Calculated properties

amorphous InGaZnO4, O atom (bonded to 2 In, 1 Ga and 1 Zn; 3.26 Å from the defect) (the higher in shift of 2 such) at an O vacancy holding two H (charge +2; as one H on metal and a hydroxyl; the missing O was bonded to 1 Ga and 3 Zn; nearest metals Zn at 1.8 Å, Zn at 1.9 Å, Zn at 2.7 Å, Ga at 3.1 Å and In at 3.4 Å); r²SCAN (remark: not checked against measurements; a learned potential made the glass; without the cell's charged background, about 0.2 eV higher per unit of positive charge; with the core hole its sign may differ); initial-state contribution to the O 1s binding energy shift from the average over O atoms in the defect-free film: 0.56 eV; change in the atom's initial-state O 1s binding energy on introducing the defect: 0.04 eV
Ga-Zn-O in the amorphous phase (Ga:Zn at. ratio 1:1), O atom (bonded to 1 Ga and 2 Zn; 3.88 Å from the defect) at an O vacancy holding two H (charge +2; as one H on metal and a hydroxyl; the missing O was bonded to 2 Ga and 1 Zn; nearest metals Ga at 1.7 Å, Ga at 2.1 Å, Zn at 2.2 Å, Zn at 3.3 Å and Zn at 3.5 Å); r²SCAN (remark: not checked against measurements; a learned potential made the glass; without the cell's charged background, about 0.2 eV higher per unit of positive charge; with the core hole its sign may differ); initial-state contribution to the O 1s binding energy shift from the average over O atoms in the defect-free film: 0.05 eV; change in the atom's initial-state O 1s binding energy on introducing the defect: 0.12 eV
a-InGaZnO (In:Ga:Zn = 1:1:2), O atom (bonded to 2 In and 1 Ga; 3.78 Å from the defect) at interstitial H (charge -1; as H on metal; nearest metals In at 1.8 Å, In at 1.9 Å, Zn at 2.2 Å, Zn at 2.9 Å and Zn at 3.2 Å); r²SCAN (remark: not checked against measurements; a learned potential made the glass; usually not the lowest form at this charge; includes a lasting rearrangement of the glass; without the cell's charged background, about 0.2 eV higher per unit of positive charge; with the core hole its sign may differ); initial-state contribution to the O 1s binding energy shift from the average over O atoms in the defect-free film: -0.01 eV; change in the atom's initial-state O 1s binding energy on introducing the defect: -0.16 eV
In-Ga-O in the amorphous phase (In:Ga at. ratio 2:1), O atom (bonded to 1 In and 2 Ga; 2.81 Å from the defect) at an O vacancy holding two H (charge +2; as one H on metal and a hydroxyl; the missing O was bonded to 3 In and 1 Ga; nearest metals In at 2.1 Å, Ga at 2.1 Å, In at 2.4 Å, In at 2.6 Å and In at 3.3 Å); r²SCAN (remark: not checked against measurements; a learned potential made the glass; without the cell's charged background, about 0.2 eV higher per unit of positive charge; with the core hole its sign may differ); initial-state contribution to the O 1s binding energy shift from the average over O atoms in the defect-free film: 0.82 eV; change in the atom's initial-state O 1s binding energy on introducing the defect: 0.27 eV
amorphous In-Ga-Zn oxide (In:Ga:Zn = 10:1:1), O atom (bonded to 3 In; to 3 In and 1 Zn without the defect; 3.49 Å from the defect) at interstitial H (charge -1; as H on metal; nearest metals In at 1.8 Å, In at 1.8 Å, In at 3.2 Å, In at 3.3 Å and In at 3.5 Å); r²SCAN (remark: not checked against measurements; a learned potential made the glass; usually not the lowest form at this charge; includes a lasting rearrangement of the glass; without the cell's charged background, about 0.2 eV higher per unit of positive charge; with the core hole its sign may differ); initial-state contribution to the O 1s binding energy shift from the average over O atoms in the defect-free film: -0.12 eV; change in the atom's initial-state O 1s binding energy on introducing the defect: -0.38 eV
amorphous Ga2O3, O atom (neighbours Ga at 1.83 Å (which has 4 O), Ga at 1.87 Å (4 O), Ga at 1.92 Å (5 O)), defect-free, quenched sample 2; r²SCAN (remark: not checked against measurements; a learned potential made the glass); initial-state contribution to the O 1s binding energy shift from the average over O atoms in the defect-free film: -0.16 eV
a-InGaZnO (In:Ga:Zn = 1:1:4), O atom (bonded to 4 Zn; to 3 Zn without the defect; 2.76 Å from the defect) at an O vacancy holding two H (charge +2; as one H on metal and a hydroxyl; the missing O was bonded to 4 Zn; nearest metals Zn at 2.0 Å, Zn at 2.3 Å, Zn at 2.3 Å, Zn at 2.3 Å and Zn at 3.5 Å); r²SCAN (remark: not checked against measurements; a learned potential made the glass; without the cell's charged background, about 0.2 eV higher per unit of positive charge; with the core hole its sign may differ); initial-state contribution to the O 1s binding energy shift from the average over O atoms in the defect-free film: 0.50 eV; change in the atom's initial-state O 1s binding energy on introducing the defect: 1.02 eV
a-InGaZnO (In:Ga:Zn = 1:2:1), O atom (bonded to 1 In and 3 Zn; 3.40 Å from the defect) at interstitial H (charge +1; as a hydroxyl; nearest metals Ga at 2.5 Å, Ga at 2.5 Å, In at 2.6 Å, Ga at 2.9 Å and Ga at 3.3 Å); r²SCAN (remark: not checked against measurements; a learned potential made the glass; without the cell's charged background, about 0.2 eV higher per unit of positive charge; with the core hole its sign may differ); initial-state contribution to the O 1s binding energy shift from the average over O atoms in the defect-free film: -0.21 eV; change in the atom's initial-state O 1s binding energy on introducing the defect: 0.39 eV